Ge₁₀Rh₄Tm₅ (P4/mbm), slab: large | r2SCAN meta-GGA | adsorption energy of H by r2SCAN: -0.95 eV
GaHgSbTe (P222₁) | HSE06 hybrid DFT | theoretical band gap: 0.00 eV
V5Si3B (P63/mcm), (0001) surface | r2SCAN meta-GGA | work function: 3.70 eV
Ni9O10 (P-1) | r2SCAN meta-GGA | elongation of the equilibrium shape: 1.02 | flatness of the equilibrium shape: 1.09 | share of the equilibrium shape on its main form of face: 35 % | mean surface energy of the equilibrium shape: 1.091 J/m² | formation energy of a 5 nm particle: -1.034 eV per atom | sphericity of the equilibrium shape: 0.82
BaMg₂O₃ (C2/m) | r2SCAN meta-GGA | shear modulus: 38 GPa | Young's modulus: 98 GPa
Na2TiTeO6 (R3) | HSE06 hybrid DFT | formation energy: -1.99 eV per atom
LaMnO₆SrTa (Pc) | r2SCAN meta-GGA | density: 7.02 g/cm³ | energy above competing phases: -16 meV/atom | cohesive energy: 6.57 eV/atom
Be₂FeO₁₀Si₂Y₂ (P2₁/c) | r2SCAN meta-GGA (remark: the magnetic order is undecided) | magnetic moment: 0.24 μB per atom
Ta₄V₉(011̄2) surface (R3̄m) | r2SCAN meta-GGA | surface energy: 2.61 J/m²
Mo₃Se₈W (P6̄m2), point defect As_Se | a hydrogen-like model (on r2SCAN+rVV10's band mass) (remark: a hydrogen-like estimate) | defect's deepest level, from the nearer band edge: 0.09 eV | dopant acceptor level above the valence-band top: 0.09 eV
BaGe₄Rh₂S₆(010) surface (Pbca) | r2SCAN meta-GGA | surface energy: 0.71 J/m²
Bi₃O₁₈Si₆Tl (P3), treated as non-magnetic | r2SCANh | formation energy: -2.36 eV per atom
CrCu₆₃ (Fm3̄m), treated as non-magnetic | r2SCAN meta-GGA | formation energy: 0.04 eV per atom
K2NiF4-type F₄MgRb₂ | r2SCAN meta-GGA | shear modulus: 23 GPa | Young's modulus: 59 GPa
Ba₃Fe₃Ge₂NbO₁₄ (P321) | r2SCAN+U | bulk modulus: 88 GPa
ClNZn₂ (Pna2₁) | r2SCAN+rVV10 | formation energy: -0.68 eV per atom
Mn2Al (I4/mmm) | r2SCAN meta-GGA | density: 5.61 g/cm³ | energy above competing phases: 38 meV/atom | cohesive energy: 3.54 eV/atom | states at Fermi level: 0.77 per eV per atom
C₄Ga₃Hf₂(0001) surface (P6₃/mmc) | DFT-LDA | surface energy: 0.81 J/m²
CaGa₂Te₄ (Cccm) | r2SCAN meta-GGA | volume: 31.9 Å³ per atom
Mg4ZnS5 (I-4) | r2SCAN meta-GGA | theoretical band gap: 3.82 eV
In₂Mg₄N(102) surface (I4₁/amd) | r2SCAN meta-GGA | surface energy: 0.94 J/m²
As₁₅NP₁₆Si₁₆Zn₁₆ (C2), treated as non-magnetic | r2SCANh | volume: 19.7 Å³ per atom
PtZnGe (F-43m), (211) surface | r2SCAN meta-GGA | surface energy: 1.14 J/m²
ScPtCd (P-62m) | r2SCAN meta-GGA | formation energy: -0.82 eV per atom
Ga₉In₂Ru₅ (I4/mmm) | r2SCAN meta-GGA | bulk modulus: 130 GPa
Bi₄Se₇Si (P3̄m1) | HSE06 with spin-orbit coupling | theoretical band gap: 0.23 eV
F₄₈Ge₃MnS₈ (C2/m) | HSE06 hybrid DFT | theoretical band gap: 5.34 eV
Nb3Cr3N (Fd-3m) | r2SCAN meta-GGA | bulk modulus: 214 GPa
MnRh2O4 (Fd-3m), (111) surface | r2SCAN+U (remark: may be polar) | surface energy: 1.64 J/m²
BaIn₂Ir(001) surface (Cmcm) | r2SCAN meta-GGA | surface energy: 0.81 J/m²
As₂GeMg (I4̄2d), point defect C_As | derived from HSE06, and from a hydrogen-like model (on r2SCAN+rVV10's band mass), and from the study of a defect (r2SCAN+rVV10, against HSE06's band edges) | formation energy of ionised C at the valence-band top: 3.02 eV
Bi6O8Te (R-3) | HSE06 hybrid DFT | theoretical band gap: 2.64 eV